First-principles data

We ran AM05 on PbCuSr in I41md, no. 109 and found that its calculated energy band gap is 0.00 eV.
We ran r²SCAN on W3Ta in Pm-3n and found that its volume per atom is 16.7 Å³ per atom.
When Zn3SSe2 in Immm is calculated with SCAN (remark: doubtful: it includes the strain energy of another functional's geometry), the formation energy per atom is -0.50 eV per atom.
We ran optPBE-vdW on IrCr2 in Fd-3m, no. 227 and found that its formation energy per atom is -0.12 eV per atom.